Computed values

Crystal & Symmetry & Method & Result \\
\hline
RbGeI$_{3}$ & No. 19 & r2SCAN+rVV10 & occupied I 5p band center relative to the valence band maximum -1.82 eV \\
Ba$_{5}$Sn$_{2}$As$_{6}$ & No. 55 & r2SCAN+rVV10 & occupied As 4s band center relative to the valence band maximum -9.83 eV; As 4p orbital occupancy per atom 4.4; occupied As 4p band center relative to the valence band maximum -1.64 eV \\
Rb$_{2}$CaCeSe$_{4}$ & No. 10 & r2SCAN+rVV10 & occupied Se 4p band center relative to the valence band maximum -1.20 eV \\
GdAsTe & No. 62 & r2SCAN+rVV10 & occupied As 4p band center relative to the valence band maximum -3.00 eV; Te 5s orbital occupancy per atom 1.7; occupied Te 5s band center relative to the valence band maximum -11.16 eV; Te 5p orbital occupancy per atom 4.4; occupied Te 5p band center relative to the valence band maximum -2.69 eV \\
MnAs4S7 & C2/m & r2SCAN+rVV10 & occupied S 3p band center relative to the valence band maximum -3.34 eV \\
ordered TlBa$_{0.5}$Ca$_{0.5}$Cl$_{3}$ & No. 14 & r2SCAN+rVV10 & occupied Cl 3p band center relative to the valence band maximum -1.60 eV \\
GaTa$_{4}$Te$_{6}$Se$_{2}$ & No. 44 & r2SCAN+rVV10 & occupied Te 5s band center relative to the valence band maximum -11.62 eV; Te 5p orbital occupancy per atom 4.3; occupied Te 5p band center relative to the valence band maximum -3.18 eV; Se 4p orbital occupancy per atom 4.3; occupied Se 4p band center relative to the valence band maximum -3.71 eV \\
KMnPuCl6 & P-31c & r2SCAN+U & occupied Pu 5f band center relative to the valence band maximum -0.55 eV; Cl 3p orbital occupancy per atom 5.5; occupied Cl 3p band center relative to the valence band maximum -2.78 eV \\
CsGaI$_{4}$ & No. 82 & r2SCAN+rVV10 & occupied I 5p band center relative to the valence band maximum -1.20 eV \\
CsBiCdTe$_{3}$ & No. 63 & r2SCAN+rVV10 & occupied Cd 4d band center relative to the valence band maximum -8.18 eV; Te 5s orbital occupancy per atom 1.9; occupied Te 5s band center relative to the valence band maximum -10.13 eV; Te 5p orbital occupancy per atom 4.8; occupied Te 5p band center relative to the valence band maximum -1.50 eV \\
ordered TlI$_{0.8}$Br$_{0.2}$ & No. 71 & r2SCAN+rVV10 & occupied Br 4p band center relative to the valence band maximum -2.17 eV \\
CsCeTeS & P-6m2 & r2SCAN+rVV10 & occupied Te 5s band center relative to the valence band maximum -10.55 eV; Te 5p orbital occupancy per atom 4.7; occupied Te 5p band center relative to the valence band maximum -1.97 eV; S 3p orbital occupancy per atom 4.9; occupied S 3p band center relative to the valence band maximum -3.01 eV \\
CsCaNpCl$_{6}$ & No. 163 & r2SCAN+U & occupied Cl 3p band center relative to the valence band maximum -3.01 eV \\
MnCr2HfS6 & R3 & DFT (r2SCAN) & occupied S 3p band center relative to the valence band maximum -3.25 eV \\
CsLuNiSe$_{3}$ & No. 11 & r2SCAN+rVV10 & occupied Ni 3d band center relative to the valence band maximum -2.40 eV; Se 4p orbital occupancy per atom 4.8; occupied Se 4p band center relative to the valence band maximum -2.52 eV \\
CaCm$_{2}$Te$_{4}$ & No. 10 & r2SCAN+rVV10 & occupied Te 5p band center relative to the valence band maximum -1.89 eV \\
TlMnScTe3 & Cmcm & r2SCAN+rVV10 & occupied Sc 3d band center relative to the valence band maximum -2.03 eV; Te 5s orbital occupancy per atom 1.8; occupied Te 5s band center relative to the valence band maximum -10.74 eV; Te 5p orbital occupancy per atom 4.6; occupied Te 5p band center relative to the valence band maximum -2.22 eV \\
LaAgTe$_{2}$ & No. 14 & r2SCAN+rVV10 & occupied Te 5s band center relative to the valence band maximum -10.90 eV; Te 5p orbital occupancy per atom 4.6; occupied Te 5p band center relative to the valence band maximum -2.35 eV \\
TlCdCl3 & Pnma & r2SCAN+rVV10 & occupied Cl 3p band center relative to the valence band maximum -2.18 eV \\
In$_{5}$S$_{5}$Br & No. 31 & DFT (r2SCAN) & occupied Br 4p band center relative to the valence band maximum -3.02 eV \\
chalcopyrite BeSnAs2 & I-42d & DFT (r2SCAN) & occupied As 4p band center relative to the valence band maximum -3.00 eV \\
Rb2MgPu2S6 & C2/m & r2SCAN+rVV10 & occupied S 3p band center relative to the valence band maximum -1.92 eV \\
SnAtCl & No. 62 & r2SCAN+rVV10 & occupied Cl 3p band center relative to the valence band maximum -3.13 eV \\
ZnAl$_{2}$Se$_{2}$S$_{2}$ & No. 6 & DFT (r2SCAN) & occupied S 3p band center relative to the valence band maximum -2.59 eV \\
NaBaNpBr$_{6}$ & No. 163 & r2SCAN+U & occupied Br 4p band center relative to the valence band maximum -2.37 eV \\
ordered EuI$_{0.5}$Br$_{1.5}$ & No. 186 & r2SCAN+rVV10 & occupied Br 4p band center relative to the valence band maximum -4.66 eV \\
CaCuScTeS$_{2}$ & No. 63 & DFT (r2SCAN) & occupied Te 5p band center relative to the valence band maximum -3.21 eV; S 3p orbital occupancy per atom 5.0; occupied S 3p band center relative to the valence band maximum -3.97 eV \\
RbTl2AsBr6 & R-3 & r2SCAN+rVV10 & occupied As 4s band center relative to the valence band maximum -9.26 eV; As 4p orbital occupancy per atom 2.4; Br 4p orbital occupancy per atom 5.4; occupied Br 4p band center relative to the valence band maximum -1.52 eV \\
GaSi$_{2}$HS & No. 160 & r2SCAN+rVV10 & occupied H 1s band center relative to the valence band maximum -4.84 eV; S 3p orbital occupancy per atom 4.5; occupied S 3p band center relative to the valence band maximum -3.56 eV \\
BaBiAuTe$_{3}$ & No. 11 & r2SCAN+rVV10 & occupied Au 5d band center relative to the valence band maximum -4.00 eV; Te 5s orbital occupancy per atom 1.9; occupied Te 5s band center relative to the valence band maximum -11.12 eV; Te 5p orbital occupancy per atom 4.7; occupied Te 5p band center relative to the valence band maximum -2.59 eV \\
Ge2ICl3 & C2/m & r2SCAN+rVV10 & occupied Cl 3p band center relative to the valence band maximum -2.79 eV \\
CuAu-ordered CuInTe2 & P-4m2 & r2SCAN+rVV10 & occupied Te 5s band center relative to the valence band maximum -11.71 eV; Te 5p orbital occupancy per atom 4.5; occupied Te 5p band center relative to the valence band maximum -3.26 eV \\